DFT results

Compound  Case  Theory  Remark  Result
Ga vacancy near the interface between Al2O3 and As-terminated In0.5Ga0.5As(001)  2.4 Å into the In0.5Ga0.5As from interface 2, the lower As-terminated (001) face of In0.5Ga0.5As against Al2O3, at a site bonded to 4 As  HSE06 hybrid DFT  one site in one model; the defect moves or rebonds away from this site  total spin magnetisation in charge state 0 1 μ_B; shortest As–As internuclear distance across the vacancy with defect charge q = 0 2.41 angstrom; largest local magnetic moment by Hirshfeld analysis, on As, charge state 0 0.37 μ_B
a single Sn adatom at a B step (with a triangular microfacet) of Ru(0001)  -  RPBE  the same calculation in r2SCAN+rVV10 missed its lab check on barriers  diffusion barrier for hops on the terrace above the step 0.105 eV; hop barrier for an adatom attached at the step's foot, moving along the step 0.314 eV; hopping barrier for interlayer transport down the step, measured from the upper-edge site 0.484 eV; step-edge (Ehrlich–Schwoebel) barrier for interlayer hopping, descent saddle minus terrace saddle 0.479 eV; step-descent barrier by exchange, from the upper step edge 0.824 eV; ΔEES for the exchange mechanism, ETS(descent) − ETS(terrace) 0.819 eV